{"formula": "Cr3PSi", "sg": "P-42_1m", "xc": "r2SCAN+rVV10", "remark": "doubtful", "electronic DOS in a window of about ±0.2 eV centered on the Fermi energy [states/eV per atom]": 0.439, "spin polarisation near the Fermi level [%]": 52.50, "largest atomic spin magnetic moment [Bohr magnetons]": 2.506}
{"formula": "CHfNTi", "sg": "P4/mmm", "case": "-1.6% [001] uniaxial strain", "xc": "PET-OMAD-S (machine-learned potential)", "minimum optical phonon frequency ω_min at the Γ point (imaginary modes negative) [cm^-1]": 227.9}
{"formula": "AgInLi4Si2", "sg": "R-3m", "xc": "PBEsol", "electronic DOS in a window of about ±0.2 eV centered on the Fermi energy [states/eV per atom]": 0.318}
{"formula": "SrHf7", "sg": "Pmm2", "case": "+2.25% biaxial strain in the (001) plane, other dimensions held", "xc": "BLYP", "calculated band gap Eg [eV]": 0.00}
{"formula": "Na4SbNbAs4", "sg": "I222", "xc": "PBE", "remark": "doubtful", "hole conductivity effective mass (directional harmonic mean) [m_e]": 0.822}
{"formula": "CuAl2-type NiTa2", "xc": "TPSS", "electronic DOS in a window of about ±0.2 eV centered on the Fermi energy [states/eV per atom]": 0.993}
{"formula": "zirconium(IV) silicate", "sg": "Pmc2_1", "xc": "MACE-MPA-0 (machine-learned potential)", "E_f [eV per atom]": -3.13, "experiment": "ZrSiO4 (zircon, I41/amd): formation enthalpy = -2033.4 kJ/mol"}
{"formula": "2H-WSSe", "sg": "P63mc", "xc": "PBE+D3(BJ)", "a-axis lattice constant [Å]": 3.216, "lattice parameter c [Å]": 12.44, "crystal density [g cm⁻³]": 8.794, "nearest-neighbor distance averaged over all atoms [Å]": 2.452, "smallest first-neighbour distance of sulfur [Å]": 2.412, "longest S–neighbour distance in the first coordination sphere [Å]": 2.412}
{"formula": "Sn3SeTe2", "sg": "P-3m1", "case": "-1.2% biaxial strain in the (0001) plane", "xc": "PBEsol", "a-axis lattice constant [Å]": 4.312, "lattice parameter c [Å]": 10.82, "crystal density [g cm⁻³]": 6.576, "nearest-neighbor distance averaged over all atoms [Å]": 3.052, "smallest first-neighbour distance of tellurium [Å]": 3.120, "longest Te–neighbour distance in the first coordination sphere [Å]": 3.124}
{"formula": "CN3Ti4", "sg": "P4/mmm", "case": "+2% [001] uniaxial strain", "xc": "PET-OMAD-S (machine-learned potential)", "volume per atom [Å³ per atom]": 9.5}
{"formula": "ordered Zn0.5Hg0.5Se0.25Te0.75", "sg": "Pm", "xc": "SevenNet-0 (machine-learned potential)", "minimum optical phonon frequency ω_min at the Γ point (imaginary modes negative) [cm^-1]": 19.09}
{"formula": "B2MgO6Zr", "sg": "R-3", "case": "biaxially strained by -2.25% in the (0001) plane, cell otherwise fixed", "xc": "PBEsol", "remark": "doubtful", "me* [m_e]": 2.32}